Q: What does binary-encounter-Bethe (BEB) theory on Hartree-Fock orbitals with an ωB97M-V threshold give for gaseous SiCl3(OCH2CF3) (name: trichloro(2,2,2-trifluoroethoxy)silane) (remark: not checked against measurements)?
A: The electron collisional ionisation rate coefficient in a Maxwellian plasma with kT_e = 2 eV is 1.2e-16 m³/s, the electron collisional ionisation rate coefficient in a Maxwellian plasma with kT_e = 3 eV is 1.5e-15 m³/s, the electron collisional ionisation rate coefficient in a Maxwellian plasma with kT_e = 5 eV is 1.4e-14 m³/s and the electron collisional ionisation rate coefficient in a Maxwellian plasma with kT_e = 10 eV is 9.2e-14 m³/s.